Relaxed structures from a DFT study of these cases:
- a regular Ge-Ge bond with added 2 H near the interface of GeO2 on Ge(001) (model 2)
- a regular Ge-Ge bond near the interface of GeO2 on Ge(001) (model 2)

They can include metastable forms and reference structures, such as a clean host or a free molecule. Learned potentials proposed many of the starting structures, and made any amorphous part.

A periodic cell (Ge124H6O64, charge +1, net moment 1 μB), relaxed in r2SCAN:
194
Lattice="11.3532 0 0 0 11.3532 0 -0.3471 0.6245 28.2975" pbc="T T T"
O 11.101 2.503 0.029
Ge 4.573 4.327 0.069
O 6.263 8.185 0.111
Ge 7.623 1.658 0.151
O 0.764 8.487 0.209
O 4.005 9.783 0.268
O 9.861 10.17 0.86
O 9.531 4.443 1.056
Ge 5.212 8.957 1.294
Ge 2.887 5.685 1.379
Ge 5.856 2.827 1.519
Ge 11.074 9.033 1.536
Ge 8.401 5.703 1.606
Ge 8.699 11.335 1.602
Ge 2.246 0.732 1.694
Ge 0.375 2.42 1.698
Ge 1.364 4.39 2.809
Ge 4.112 7.267 2.796
Ge 9.814 7.3 2.809
Ge 6.905 10.135 2.788
Ge 4.185 1.627 2.912
Ge 6.962 4.381 3.045
Ge 1.291 10.232 2.993
Ge 9.92 1.494 3.087
Ge 11.256 5.839 4.21
Ge 8.328 8.664 4.239
Ge 5.571 0.165 4.315
Ge 2.797 3.082 4.343
Ge 5.534 5.895 4.33
Ge 2.716 8.677 4.27
Ge 8.454 2.981 4.386
Ge 11.262 0.127 4.554
Ge 9.883 4.435 5.727
Ge 1.288 7.255 5.697
Ge 7 7.261 5.743
Ge 4.16 10.072 5.716
Ge 1.385 1.624 5.786
Ge 6.983 1.576 5.763
Ge 4.144 4.482 5.792
Ge 9.745 10.037 5.772
Ge -0.066 3.023 7.186
Ge 5.573 3.02 7.181
Ge 8.433 5.827 7.153
Ge 2.702 5.87 7.191
Ge 11.209 8.634 7.17
Ge 5.581 8.673 7.167
Ge 2.767 11.501 7.17
Ge 8.385 11.496 7.198
Ge 4.154 1.577 8.591
Ge 9.84 1.58 8.572
Ge 1.312 4.431 8.626
Ge 7.004 4.428 8.59
Ge 9.825 7.22 8.614
Ge 4.161 7.264 8.588
Ge 1.297 10.097 8.555
Ge 6.976 10.089 8.615
Ge 2.728 2.979 10.035
Ge 8.419 2.992 10.008
Ge 5.571 5.828 10.037
Ge 8.395 8.64 10.027
Ge 2.737 8.687 9.985
Ge -0.094 11.521 10.023
Ge 5.572 11.524 10.028
Ge -0.11 5.817 10.065
Ge 6.985 1.597 11.432
Ge 1.37 7.243 11.406
Ge 4.132 10.111 11.409
Ge 9.843 10.059 11.402
Ge 1.306 1.588 11.489
Ge 4.161 4.373 11.45
Ge 9.811 4.386 11.462
Ge 6.97 7.252 11.482
Ge -0.032 8.662 12.805
Ge 8.375 11.456 12.786
Ge -0.128 3.006 12.942
Ge 5.572 2.981 12.922
Ge 2.754 5.803 12.862
Ge 8.388 5.794 12.897
Ge 5.502 8.686 12.88
Ge 2.779 11.521 12.886
Ge 9.738 1.494 14.229
Ge 9.935 7.215 14.178
Ge 1.379 10.056 14.246
Ge 1.305 4.485 14.34
Ge 4.094 7.247 14.325
Ge 6.899 10.17 14.255
Ge 4.166 1.558 14.371
Ge 6.944 4.415 14.375
Ge 8.287 8.505 15.4
Ge -0.09 11.463 15.552
Ge 8.327 2.896 15.664
Ge 2.734 3.03 15.685
Ge -0.141 5.897 15.823
Ge 5.869 6.219 15.779
Ge 2.667 8.619 15.778
O 7.426 7.047 15.913
Ge 5.592 11.532 15.873
H 5.714 8.612 16.32
H 3.592 3.897 16.614
Ge 1.074 1.754 16.915
Ge 10.004 4.068 16.944
O 8.852 9.138 16.948
Ge 4.591 9.528 16.914
Ge 6.984 1.644 17.274
Ge 1.051 7.504 17.323
Ge 10.323 10.04 17.27
O -0.067 2.977 17.512
O 5.41 6.146 17.497
O 0.11 8.874 17.972
O 5.806 2.695 18.141
O 3.025 10.794 18.377
O 9.152 4.298 18.473
O 9.926 11.24 18.498
O 4.551 8.767 18.563
O 1.702 6.688 18.759
Ge 8.293 0.431 18.944
Ge 2.049 0.841 18.928
Ge 5.367 7.241 18.879
O 7.255 10.345 18.959
H 3.214 10.148 19.075
O 3.185 2.201 19.21
Ge 4.872 2.36 19.592
O 6.854 7.679 19.716
O 4.428 6.279 19.997
Ge 9.825 4.325 20.081
O 5.396 0.817 20.237
O 10.739 5.824 20.2
H 8.446 1.097 20.31
Ge 1.131 6.005 20.274
Ge 7.298 9.261 20.324
O 10.837 2.97 20.576
O 1.832 4.41 20.586
O 5.173 3.557 20.816
O 8.378 4.095 21.015
O 8.913 9.186 20.952
Ge 1.124 11.566 21.123
Ge 4.989 5.221 21.268
O 10.813 11.12 21.37
Ge 0.912 3.264 21.564
O 6.351 9.977 21.628
O 1.529 7.008 21.651
O 2.069 10.193 21.675
Ge 5.731 11.595 21.852
O 1.601 1.712 21.952
O 6.439 5.823 22.018
Ge 9.799 9.999 22.237
O 3.956 8.304 22.345
Ge 7.869 4.932 22.449
O 3.765 5.365 22.498
O 6.602 1.512 22.647
Ge 2.94 6.885 22.68
O 9.223 5.951 22.841
Ge 3.342 9.881 22.819
O 4.355 11.289 22.875
O 0.527 3.959 23.119
O 10.425 8.625 23.109
O 8.804 10.99 23.288
O 7.559 3.889 23.802
Ge 9.37 7.401 23.788
O 7.718 7.999 23.948
O 0.559 11.021 24.126
Ge 6.763 2.385 24.153
H 1.242 10.348 24.32
O 2.611 6.929 24.401
O 2.816 9.699 24.499
Ge 0.924 3.372 24.723
O 2.547 2.724 24.767
O 5.334 2.822 25.047
Ge 8.486 11.235 24.991
O 7.85 1.502 25.189
O 10.279 7.075 25.225
O -0.148 2.129 25.327
Ge 3.321 8.223 25.348
O 5.077 8.246 25.308
Ge 6.808 8.52 25.358
O 7.168 10.222 25.565
Ge 0.129 11.779 25.638
O 0.742 4.793 25.699
Ge 3.841 2.744 25.929
O 9.882 11.145 26.048
Ge 10.738 5.744 26.229
O 9.318 4.762 26.547
O 7.504 7.539 26.628
O 3.888 1.31 26.946
O 2.534 8.163 26.889
O 1.327 11.37 26.854
O 3.542 4.137 26.953
H 6.602 1.773 27.19
O 5.315 6.133 27.63
O -0.004 6.532 27.658
Ge 2.694 11.777 27.909
Ge 9.148 3.854 28.043
Ge 6.623 7.218 28.106
Ge 1.3 7.644 28.059

A periodic cell (Ge124H6O64, charge +1, net moment 1 μB), relaxed in r2SCAN:
194
Lattice="11.3532 0 0 0 11.3532 0 -0.3471 0.6245 28.2975" pbc="T T T"
O 11.105 2.511 0.045
Ge 7.63 1.663 0.15
Ge 4.567 4.308 0.059
O 6.197 8.158 0.094
O 0.697 8.411 0.174
O 3.974 9.779 0.295
O 9.864 10.168 0.861
O 9.53 4.469 1.035
Ge 5.196 8.954 1.304
Ge 2.905 5.685 1.397
Ge 5.855 2.821 1.518
Ge 11.072 9.017 1.524
Ge 8.393 5.709 1.615
Ge 8.703 11.337 1.599
Ge 2.244 0.748 1.715
Ge 0.373 2.434 1.714
Ge 1.369 4.401 2.819
Ge 4.116 7.271 2.82
Ge 9.808 7.306 2.818
Ge 6.904 10.138 2.783
Ge 4.187 1.634 2.925
Ge 6.96 4.379 3.046
Ge 1.29 10.227 2.983
Ge 9.917 1.499 3.092
Ge 11.257 5.851 4.216
Ge 8.325 8.673 4.242
Ge 5.574 0.168 4.318
Ge 5.542 5.898 4.34
Ge 2.713 8.688 4.282
Ge 8.452 2.986 4.392
Ge 2.8 3.093 4.351
Ge 11.263 0.126 4.551
Ge 9.881 4.448 5.731
Ge 1.285 7.267 5.705
Ge 7.003 7.271 5.749
Ge 4.159 10.087 5.727
Ge 1.384 1.633 5.783
Ge 6.981 1.582 5.768
Ge 4.147 4.491 5.8
Ge 9.742 10.047 5.775
Ge 2.769 0.174 7.179
Ge -0.063 3.038 7.185
Ge 5.572 3.028 7.186
Ge 8.439 5.844 7.161
Ge 2.706 5.886 7.192
Ge 11.206 8.65 7.174
Ge 5.582 8.683 7.17
Ge 8.386 11.508 7.201
Ge 4.155 1.6 8.614
Ge 9.841 1.598 8.568
Ge 1.318 4.45 8.626
Ge 7 4.443 8.587
Ge 9.83 7.239 8.628
Ge 4.16 7.279 8.593
Ge 1.293 10.122 8.55
Ge 6.977 10.102 8.617
Ge 8.419 3.013 9.997
Ge 5.567 5.84 10.039
Ge 2.736 8.719 9.973
Ge 8.394 8.662 10.037
Ge -0.093 11.546 10.021
Ge 5.573 11.529 10.037
Ge 2.73 3.019 10.057
Ge -0.087 5.847 10.071
Ge 6.983 1.62 11.418
Ge 9.826 4.404 11.435
Ge 1.381 7.301 11.414
Ge 4.127 10.116 11.424
Ge 9.839 10.095 11.406
Ge 1.31 1.606 11.489
Ge 4.147 4.428 11.489
Ge 6.961 7.265 11.478
Ge -0.025 8.718 12.816
Ge 8.372 11.497 12.787
Ge -0.129 3.027 12.924
Ge 5.559 2.981 12.911
Ge 8.415 5.82 12.86
Ge 2.775 5.918 12.911
Ge 5.48 8.669 12.897
Ge 2.78 11.539 12.893
Ge 9.748 1.52 14.229
Ge 9.936 7.255 14.156
Ge 6.887 10.17 14.209
Ge 6.981 4.411 14.29
Ge 1.286 4.556 14.281
Ge 1.389 10.096 14.287
Ge 4.179 1.545 14.391
Ge 4.128 7.298 14.484
Ge 8.289 8.559 15.361
Ge 8.309 2.905 15.637
Ge 2.728 3.115 15.597
Ge -0.072 11.527 15.582
Ge -0.161 5.937 15.796
Ge 5.971 6.123 15.773
O 7.391 7.159 15.928
Ge 2.668 8.723 15.911
Ge 5.597 11.434 15.886
H 3.577 3.97 16.548
Ge 0.999 1.961 16.842
Ge 9.9 4.176 16.919
O 8.82 9.293 16.87
Ge 6.988 1.612 17.225
Ge 1.011 7.509 17.339
Ge 4.376 9.773 17.323
Ge 10.329 10.093 17.291
O -0.15 3.12 17.507
O 5.891 5.651 17.498
O 5.183 8.177 17.479
H 3.417 0.427 17.552
O 5.804 2.686 18.049
O 0.003 8.827 17.981
Ge 2.392 1.083 18.512
O 9.056 4.424 18.451
O 9.91 11.261 18.533
Ge 5.703 6.987 18.64
O 1.636 6.66 18.77
H 4.127 10.123 18.787
Ge 8.27 0.441 18.945
O 7.254 10.332 18.965
O 3.263 2.387 19.331
Ge 4.984 2.471 19.579
O 1.753 11.166 19.55
O 6.964 7.646 19.669
O 4.581 6.319 19.82
Ge 9.752 4.355 20.05
O 5.486 0.893 20.169
O 10.67 5.841 20.241
H 8.399 1.113 20.308
Ge 1.063 5.983 20.29
Ge 7.311 9.234 20.315
O 10.729 2.945 20.449
O 1.737 4.379 20.584
O 5.355 3.668 20.776
O 8.338 4.135 21.031
O 8.887 9.122 21.012
Ge 5.068 5.336 21.189
Ge 1.102 11.345 21.174
O 10.751 11.089 21.349
Ge 0.814 3.142 21.437
O 1.601 1.607 21.635
O 6.302 9.961 21.575
O 1.495 6.992 21.651
Ge 5.698 11.59 21.775
O 6.471 5.938 22.032
O 1.815 10.028 22.038
O 3.776 5.419 22.347
O 3.957 8.32 22.317
Ge 9.772 9.975 22.265
Ge 7.853 4.97 22.474
Ge 2.931 6.908 22.644
O 6.552 1.458 22.66
O 4.219 11.333 22.657
O 9.235 5.92 22.946
Ge 3.327 9.864 22.861
O 0.383 3.681 23.038
O 10.432 8.626 23.15
O 8.785 10.982 23.303
O 7.461 3.897 23.781
Ge 9.38 7.405 23.84
O 7.734 8.017 23.976
Ge 6.71 2.375 24.137
O 0.55 11.097 24.196
H 1.229 10.416 24.343
O 2.625 6.949 24.367
O 2.952 9.738 24.584
O 2.512 2.712 24.724
Ge 0.865 3.305 24.674
O 5.285 2.79 25.046
Ge 8.442 11.239 25
O 7.822 1.514 25.17
O 10.259 7.121 25.306
O 5.108 8.132 25.323
Ge 3.356 8.201 25.363
Ge 6.815 8.51 25.386
O -0.166 2.138 25.47
O 0.708 4.828 25.483
O 7.116 10.23 25.565
Ge 0.079 11.775 25.731
Ge 3.784 2.73 25.914
O 9.822 11.136 26.08
Ge 10.757 5.723 26.199
O 9.344 4.734 26.526
O 7.527 7.559 26.669
O 3.824 1.287 26.919
O 2.549 8.119 26.892
O 3.503 4.119 26.953
O 1.256 11.331 26.953
H 6.603 1.787 27.187
O 5.341 6.082 27.614
O 0.104 6.397 27.644
Ge 2.665 11.774 27.936
Ge 9.157 3.861 28.04
Ge 6.607 7.209 28.117
Ge 1.312 7.607 28.062

A periodic cell (Ge124H6O64, charge +1, net moment 1 μB), relaxed in r2SCAN:
194
Lattice="11.3532 0 0 0 11.3532 0 -0.3471 0.6245 28.2975" pbc="T T T"
O 11.103 2.512 0.049
Ge 4.564 4.318 0.078
O 6.204 8.169 0.095
Ge 7.624 1.666 0.168
O 0.693 8.427 0.172
O 3.975 9.777 0.299
O 9.863 10.176 0.867
O 9.531 4.479 1.034
Ge 5.203 8.96 1.31
Ge 2.9 5.696 1.403
Ge 5.853 2.831 1.532
Ge 11.071 9.026 1.531
Ge 8.395 5.713 1.627
Ge 8.703 11.344 1.611
Ge 2.243 0.751 1.723
Ge 0.372 2.439 1.72
Ge 1.365 4.409 2.824
Ge 4.12 7.278 2.825
Ge 9.81 7.312 2.826
Ge 6.905 10.147 2.792
Ge 4.186 1.639 2.934
Ge 1.292 10.23 2.992
Ge 9.919 1.506 3.102
Ge 6.963 4.385 3.06
Ge 11.256 5.857 4.22
Ge 8.322 8.681 4.243
Ge 5.573 0.175 4.323
Ge 5.543 5.906 4.343
Ge 2.718 8.694 4.284
Ge 8.454 2.994 4.4
Ge 2.8 3.104 4.351
Ge 11.263 0.135 4.553
Ge 9.888 4.451 5.739
Ge 1.29 7.27 5.71
Ge 4.164 10.092 5.735
Ge 1.391 1.639 5.786
Ge 6.985 1.586 5.775
Ge 4.152 4.495 5.805
Ge 7.004 7.282 5.753
Ge 9.745 10.05 5.779
Ge 8.44 5.856 7.147
Ge 2.772 0.184 7.171
Ge 8.39 0.158 7.195
Ge -0.054 3.043 7.181
Ge 5.576 3.034 7.182
Ge 2.711 5.891 7.187
Ge 5.584 8.692 7.172
Ge 11.207 8.654 7.166
Ge 1.3 10.125 8.546
Ge 4.165 1.599 8.617
Ge 9.85 1.597 8.566
Ge 1.332 4.449 8.63
Ge 7.007 4.458 8.577
Ge 9.835 7.239 8.624
Ge 4.16 7.286 8.597
Ge 6.985 10.109 8.622
Ge 2.745 3.019 10.048
Ge 8.43 3.031 9.96
Ge -0.082 5.849 10.05
Ge 5.571 5.847 10.022
Ge 2.733 8.728 9.96
Ge 8.403 8.666 10.021
Ge -0.085 11.544 10.009
Ge 5.579 11.537 10.031
Ge 6.995 1.658 11.389
Ge 9.845 4.394 11.422
Ge 1.369 7.311 11.403
Ge 4.14 10.107 11.421
Ge 9.847 10.09 11.404
Ge 1.325 1.6 11.482
Ge 4.163 4.438 11.486
Ge 6.964 7.272 11.467
Ge 8.384 11.54 12.725
Ge 8.428 5.823 12.81
Ge -0.035 8.704 12.826
Ge -0.114 3.018 12.905
Ge 5.586 3.008 12.903
Ge 2.761 5.92 12.871
Ge 5.49 8.668 12.887
Ge 2.791 11.533 12.873
Ge 6.895 10.233 14.148
Ge 9.771 1.502 14.208
Ge 9.94 7.192 14.176
Ge 7.076 4.398 14.296
Ge 1.297 4.554 14.262
Ge 1.414 10.076 14.279
Ge 4.2 1.555 14.359
Ge 4.106 7.28 14.46
Ge 8.374 8.682 15.244
Ge 2.788 3.146 15.55
Ge -0.043 11.513 15.552
Ge 8.372 2.87 15.659
Ge 5.901 6.032 15.732
Ge -0.134 5.891 15.82
Ge 2.674 8.7 15.921
Ge 5.606 11.477 15.871
O 7.092 7.512 15.955
H 3.626 3.988 16.524
H 6.523 8.04 16.615
Ge 1.12 1.909 16.756
O 8.843 9.352 16.798
Ge 10.009 4.073 16.954
Ge 7.008 1.607 17.242
Ge 1.009 7.497 17.343
Ge 4.35 9.848 17.296
Ge 10.363 10.116 17.294
O -0.014 3.037 17.524
O 5.941 5.713 17.492
O 5.325 8.291 17.561
O -0.027 8.796 17.973
O 5.838 2.694 18.071
Ge 2.56 0.788 18.377
O 9.116 4.306 18.458
O 9.902 11.249 18.544
Ge 5.695 6.99 18.701
O 1.653 6.672 18.778
H 4.132 10.174 18.78
O 7.276 10.273 18.973
Ge 8.26 11.759 18.963
O 3.279 2.173 19.265
O 1.457 11.267 19.447
Ge 4.977 2.404 19.57
O 6.972 7.604 19.731
O 4.555 6.278 19.817
Ge 9.764 4.315 20.079
O 5.556 0.862 20.181
O 10.678 5.809 20.212
H 8.394 1.07 20.329
Ge 1.071 5.957 20.279
Ge 7.331 9.209 20.351
O 10.732 2.921 20.529
O 1.759 4.346 20.511
O 5.263 3.614 20.775
O 8.309 4.141 21.006
O 8.908 9.11 21.037
Ge 1.059 11.374 21.148
Ge 5.024 5.282 21.199
Ge 0.866 3.136 21.44
O 10.72 11.124 21.417
O 6.312 9.935 21.599
O 1.627 1.592 21.678
O 1.468 6.951 21.66
Ge 5.719 11.57 21.802
O 1.853 10.03 21.899
O 6.423 5.881 22.044
O 3.728 5.384 22.345
O 3.93 8.289 22.291
Ge 9.771 9.972 22.307
Ge 7.839 4.953 22.47
O 6.549 1.451 22.687
Ge 2.906 6.884 22.652
O 4.227 11.306 22.653
Ge 3.307 9.846 22.816
O 9.211 5.931 22.905
O 0.502 3.756 23.028
O 10.431 8.615 23.176
O 8.75 10.954 23.333
O 7.499 3.873 23.782
Ge 9.368 7.39 23.846
O 7.723 8.005 23.985
Ge 6.723 2.368 24.165
O 0.551 11.04 24.182
O 2.627 6.924 24.376
H 1.242 10.373 24.352
O 2.904 9.71 24.53
Ge 0.901 3.311 24.671
O 2.536 2.693 24.751
Ge 8.447 11.23 25.034
O 5.303 2.815 25.063
O 7.827 1.505 25.201
O 10.256 7.083 25.296
O 5.093 8.167 25.302
O -0.162 2.12 25.386
Ge 3.342 8.201 25.355
Ge 6.808 8.505 25.398
O 0.722 4.807 25.522
O 7.127 10.219 25.604
Ge 0.1 11.768 25.703
Ge 3.806 2.733 25.942
O 9.846 11.137 26.085
Ge 10.759 5.705 26.216
O 9.344 4.719 26.531
O 7.511 7.538 26.67
O 3.858 1.29 26.945
O 2.527 8.143 26.878
O 1.289 11.354 26.921
O 3.508 4.124 26.968
H 6.597 1.794 27.205
O 5.324 6.1 27.625
O 0.097 6.41 27.649
Ge 2.677 11.781 27.945
Ge 9.15 3.858 28.053
Ge 6.602 7.211 28.133
Ge 1.307 7.62 28.066

A periodic cell (Ge124H6O64, charge +2), relaxed in r2SCAN:
194
Lattice="11.3532 0 0 0 11.3532 0 -0.3471 0.6245 28.2975" pbc="T T T"
O 11.105 2.513 0.045
Ge 4.568 4.306 0.068
O 6.188 8.156 0.08
Ge 7.628 1.659 0.156
O 0.691 8.417 0.177
O 3.966 9.773 0.305
O 9.865 10.171 0.856
O 9.53 4.474 1.034
Ge 5.198 8.95 1.303
Ge 2.907 5.678 1.409
Ge 5.854 2.819 1.522
Ge 11.068 9.021 1.53
Ge 8.395 5.707 1.629
Ge 8.704 11.336 1.6
Ge 2.239 0.746 1.724
Ge 0.371 2.434 1.717
Ge 1.369 4.397 2.825
Ge 4.123 7.268 2.82
Ge 9.812 7.306 2.823
Ge 6.907 10.135 2.78
Ge 4.189 1.63 2.926
Ge 1.291 10.223 2.988
Ge 9.918 1.497 3.092
Ge 6.961 4.374 3.052
Ge 11.261 5.85 4.211
Ge 8.324 8.675 4.236
Ge 5.578 0.166 4.31
Ge 2.805 3.092 4.346
Ge 5.546 5.9 4.335
Ge 2.72 8.685 4.271
Ge 8.456 2.986 4.387
Ge 11.264 0.128 4.545
Ge 9.892 4.441 5.725
Ge 1.295 7.263 5.699
Ge 7.009 7.272 5.745
Ge 4.168 10.082 5.717
Ge 1.395 1.628 5.777
Ge 6.989 1.579 5.761
Ge 4.153 4.49 5.795
Ge 9.748 10.043 5.77
Ge 8.447 5.845 7.133
Ge 11.215 8.648 7.149
Ge 2.781 0.173 7.154
Ge -0.05 3.034 7.166
Ge 5.585 3.033 7.162
Ge 2.711 5.884 7.177
Ge 5.586 8.685 7.154
Ge 8.395 11.509 7.181
Ge 1.312 10.113 8.529
Ge 4.172 1.599 8.587
Ge 9.857 1.591 8.556
Ge 1.327 4.441 8.618
Ge 7.021 4.444 8.566
Ge 9.842 7.23 8.602
Ge 4.17 7.275 8.578
Ge 6.986 10.107 8.601
Ge 2.745 8.714 9.941
Ge 2.75 3.01 10.02
Ge 8.442 3.022 9.961
Ge -0.093 5.835 10.04
Ge 5.584 5.839 10.001
Ge 8.408 8.66 9.985
Ge -0.069 11.538 9.987
Ge 5.591 11.553 10.002
Ge 7.01 1.647 11.393
Ge 9.833 4.394 11.439
Ge 1.379 7.285 11.374
Ge 6.986 7.265 11.437
Ge 4.149 10.127 11.371
Ge 9.856 10.076 11.361
Ge 1.333 1.601 11.462
Ge 4.181 4.415 11.452
Ge 8.419 11.521 12.707
Ge 8.402 5.821 12.838
Ge 2.776 5.885 12.827
Ge -0.046 8.674 12.772
Ge 5.528 8.707 12.808
Ge 2.802 11.529 12.841
Ge -0.094 3.021 12.897
Ge 5.604 3.017 12.903
Ge 6.948 10.197 14.139
Ge 9.777 1.511 14.191
Ge 9.961 7.178 14.17
Ge 1.39 10.061 14.195
Ge 4.229 1.53 14.329
Ge 1.339 4.534 14.264
Ge 4.13 7.328 14.322
Ge 7.018 4.438 14.364
Ge 8.415 8.657 15.281
Ge 2.826 3.106 15.548
Ge -0.06 11.462 15.514
Ge 8.383 2.897 15.645
Ge -0.102 5.872 15.815
Ge 5.795 6.164 15.757
Ge 2.617 8.62 15.777
Ge 5.718 11.507 15.819
O 7.206 7.438 16.123
H 3.637 3.925 16.563
Ge 1.134 1.846 16.695
Ge 10.053 4.045 16.949
O 8.921 9.23 16.864
Ge 4.242 9.896 17.05
H 7.458 7.407 17.065
Ge 7.064 1.644 17.259
Ge 10.413 10.082 17.305
Ge 1.044 7.456 17.358
O 0.008 2.963 17.489
O 5.428 6.131 17.494
H 3.429 11.13 17.888
O 0.092 8.819 17.992
O 5.864 2.725 18.064
O 4.589 8.819 18.418
O 9.183 4.291 18.466
O 9.968 11.256 18.524
Ge 2.325 0.912 18.567
O 1.703 6.615 18.772
Ge 5.301 7.273 18.841
O 7.318 10.346 18.927
Ge 8.338 0.443 18.965
O 3.301 2.208 19.225
O 6.855 7.708 19.533
Ge 5.005 2.423 19.564
O 1.537 11.151 19.622
O 4.402 6.347 20.002
Ge 9.844 4.274 20.087
O 5.533 0.864 20.151
O 10.763 5.764 20.233
H 8.472 1.101 20.332
Ge 1.158 5.921 20.306
Ge 7.288 9.249 20.281
O 10.842 2.878 20.464
O 1.848 4.316 20.596
O 5.255 3.641 20.759
O 8.421 4.045 21.049
O 8.861 9.091 20.976
Ge 5.041 5.292 21.26
Ge 1.054 11.316 21.317
O 10.702 11.084 21.438
Ge 0.904 3.108 21.484
O 6.285 9.946 21.548
O 1.665 1.558 21.706
O 1.559 6.925 21.671
Ge 5.693 11.575 21.779
O 6.537 5.9 21.899
O 1.824 9.963 22.057
Ge 9.704 9.927 22.281
O 3.98 8.285 22.36
Ge 7.881 4.926 22.453
O 3.843 5.379 22.512
O 6.531 1.463 22.643
O 4.201 11.31 22.625
Ge 2.962 6.872 22.716
O 9.241 5.893 22.934
Ge 3.34 9.829 22.892
O 0.439 3.699 23.049
O 10.397 8.585 23.136
O 8.691 10.915 23.302
O 7.406 3.896 23.759
Ge 9.363 7.365 23.861
O 7.717 7.975 23.991
Ge 6.693 2.359 24.14
O 0.576 11.089 24.191
O 2.594 6.966 24.417
H 1.253 10.412 24.366
O 2.979 9.743 24.615
Ge 0.87 3.302 24.703
O 2.503 2.682 24.756
O 5.268 2.764 25.04
Ge 8.42 11.214 25.009
O 7.822 1.5 25.152
O 10.263 7.1 25.309
O 5.107 8.1 25.322
O -0.196 2.126 25.436
Ge 3.361 8.203 25.411
Ge 6.812 8.484 25.41
O 0.712 4.821 25.508
O 7.101 10.208 25.585
Ge 0.077 11.771 25.723
Ge 3.784 2.716 25.939
O 9.825 11.109 26.05
Ge 10.757 5.714 26.226
O 9.342 4.723 26.528
O 7.534 7.54 26.688
O 3.832 1.276 26.941
O 2.554 8.134 26.933
O 1.254 11.341 26.945
O 3.509 4.118 26.956
H 6.605 1.789 27.189
O 5.341 6.08 27.622
O 0.101 6.399 27.662
Ge 2.66 11.769 27.95
Ge 9.151 3.857 28.049
Ge 6.605 7.203 28.138
Ge 1.308 7.609 28.091
